Computed values

## monoclinic hafnium oxide, native hafnium interstitial, net spin moment: 1 μB for charge +3, 0 μB for charge +2
DD-r2SCAN results
remark: such values missed their lab check
PL FWHM (0 K, electron capture, initial charge +3): 0.41 eV

## beta-silicon nitride [#176], iridium substituting for silicon, net spin moment: 1 μB for charge 0, 2 μB for charge -1
HISS results
remark: the spin is unsure; such values missed their lab check
PL FWHM (0 K, electron capture, initial charge 0): 0.56 eV
emission linewidth at 0 K for hole capture by the -1 charge state: 0.56 eV

## diamond cubic silicon, substitutional zinc impurity, net spin moment: 1 μB for charge -1, 0 μB for charge -2
HSE06 results
remark: this level is far from its measurements; such values missed their lab check
PL FWHM (0 K, electron capture, initial charge -1): 0.16 eV